1. uncovered TiN(100) compared with amorphous SiO2 having an OH density of 4.1 nm⁻², initial uptake of tricarbonyl(trimethylenemethane)ruthenium after the inhibitor butanal (100 Pa; a layer with a one-molecule gap in each cell wherever it stays), precursor pressure of 10 Pa: transition-state theory on optB88-vdW//r2SCAN+rVV10 (no better than guessing on published processes) (remark: r2SCAN+rVV10 missed its lab check on sticking probabilities; first steps on ideal surfaces, not a film's selectivity; one patch of a glass that a learned potential made; the limits are for a further step that takes 1 s or no time; the reference surface relaxed to a lower form; the slab has a lower form; this approach missed its lab check on selectivity; uptake on TiN(100) is rough) lower bound on log10 of the TiN(100):SiO2 uptake-rate ratio at 250 °C -17.5, lower bound on log10 of the TiN(100):SiO2 uptake-rate ratio at 350 °C -14.7, upper limit of lg(R_TiN(100)/R_SiO2) at T = 250 °C -15.2, upper limit of lg(R_TiN(100)/R_SiO2) at T = 350 °C -10.8